DFT results

crystal; case; method; remark; calculated gap between the highest occupied and lowest unoccupied levels of the thin slab before reaction, including surface states [eV]; calculated energy gap Eg of the thin slab with its surface states at the transition state [eV]; calculated Eg (thin slab with surface states, after the step, any gaseous product desorbed) [eV]
NH2-terminated α-cristobalite SiO2(101) at 4.9 NH2 nm⁻²; "etch step (*O)2Si(OH)2 + H2O(g) + H2O(g) → (*O)Si(OH)3 + *OH + H2O(g) (H2O breaking the Si-O back bond, with a second H2O as the proton's relay; once the site has reacted with 1 H2O), 1.63 nm² cell"; r2SCAN+rVV10; the surface is metastable, as it has a lower form; 5.53; 4.98; 5.09